Simulation summary

We ran r2SCAN on Ni_Pd[0] in NiPdFeMn (Cm, No. 8) (pure-element reservoirs, 32-atom supercell) (remark: doubtful) and found that its E_f is 0.4 eV.
When a (100) slab of AlWO4 (Cmmm, No. 65) (film thickness 15.9 Å) is calculated with PBEsol, the mean density of states in a window of roughly ±0.2 eV centred on EF is 0.125 states/eV per atom.
When a (100) slab of Ni5Co4Fe4 (I4/m, No. 87) (film thickness 8.9 Å) is calculated with MEAM (force field), the E_surf is 2.3 J/m2.
We ran HSE06 on BiYS (P4/nmm, No. 129) and found that its V/N is 25 Å³ per atom.
When a (110) slab of CrWNb2C2 (P4mm, No. 99) (film thickness 6.7 Å) is calculated with r2SCAN, the electron work function is 4.4 eV.
When N_O (5-fold site) in PdCaO3 (Cmcm, No. 63) (1 out of 30) is calculated with PBEsol, the total spin magnetic moment of the cell is 1 μB and the maximum local spin moment is 0.592 μB.
We ran r²SCAN+rVV10 on a (110) slab of ordered NiGa0.8Al0.2 (P4/mmm, No. 123) (film thickness 8.2 Å) and found that its E_surf is 1.6 J/m2.
We ran r2SCAN on the (010) surface of Sc3SbSe2 (C2/c) (17.6 Å film) and found that its E_surf is 0.9 J/m2.
We ran r2SCAN on a (010) film of Ti5TaCo6 (about 12 Å thick ({110} on the underlying cubic axes), with Pt for the outermost Co) and found that its mean density of states in a window of roughly ±0.2 eV centred on EF is 0.656 states/eV per atom, its spin polarisation in the vicinity of the Fermi level is 59.38 % and its maximum local spin moment is 1.475 μB.
We ran PBEsol on a (001) slab of HfIn2Cl2Br4 (C2/m, No. 12) (film thickness 6.0 Å) and found that its E_surf is 0.0 J/m2.
We ran r2SCAN on Ga2InAs3 (C2221, No. 20) and found that its ΔHf is -0.4 eV per atom.
When a (010) slab of AuHfN (Pmmn, No. 59) (film thickness 10.1 Å) is calculated with PET-OMat-S (machine-learned potential) (remark: doubtful), the E_surf is 1.4 J/m2.
We ran PET-OMat-S (machine-learned potential) on a (100) slab of AgSrGe3 (I4mm, No. 107) (film thickness 9.1 Å) and found that its E_surf is 0.5 J/m2.
When Vac_Ge[0] (next to 8 Ni) in Ni6CoGe4 (P3m1, No. 156) (pure-element reservoirs, 33-atom supercell) is calculated with rev-vdW-DF2 (remark: doubtful: it includes the strain energy of another functional's geometry), the E_f is 2.5 eV.
When Mg substituting for Na (site 3 of 3) in Na5NpO6 (C2/m) (1 in 15) is calculated with HSE06, the total spin magnetic moment of the cell is 1 μB.
When Mn_Cr in CrCaNaH6 (F-43m, No. 216) (1 out of 4) is calculated with optB86b-vdW, the total spin magnetic moment of the cell is 11 μB and the maximum local spin moment is 2.745 μB.
When Al5N4As (Cm, No. 8) is calculated with HSE06, the mean density of states in a window of roughly ±0.4 eV centred on EF is 0.087 states/eV per atom.
When Pt8V (I4/mmm, No. 139) is calculated with HSE06, the mean density of states in a window of roughly ±0.2 eV centred on EF is 0.772 states/eV per atom.
When As_Mo in scheelite-type MoSrO4 (1 out of 4) is calculated with r2SCAN, the cell length a is 5.388 Å, the unit-cell parameter c is 12.03 Å, the average distance from the impurity site to the 4 nearest atoms is 1.705 Å and the lattice volume change on a per-atom basis is -0.788 %.
We ran r2SCAN on a neutral Nb-on-Te antisite (site 2 of 3) in Nb4GaTe6Se2 (Imm2) (26-atom cell) and found that its average outward movement of the atoms coordinating the defect site is -0.157 Å and its greatest distance moved by any host atom is 0.291 Å.
We ran HSE06 on Vac_N[0] (site 1 of 4) in ordered Sc0.25In0.25Al0.5N (Pmm2, No. 25) (pure-element reservoirs, 32-atom supercell) (remark: doubtful: it includes the strain energy of another functional's geometry) and found that its E_f is 3.6 eV.
We ran PET-OMat-S (machine-learned potential) on PdNi3Ti2Si2Ge2 (C2, No. 5) and found that its transverse elastic wave velocity in the polycrystal is 2.561 km s⁻¹ and its Debye temperature derived from elastic moduli is 355.1 K.
We ran PBEsol on the (100) surface of Zn2CdO3 (Cmc21) (10.1 Å film) and found that its E_surf is 1.0 J/m2.
When a (001) film of GeO2 (about 10 Å thick, with Se for the outermost O) is calculated with HSE06, the ionization potential is 7.2 eV.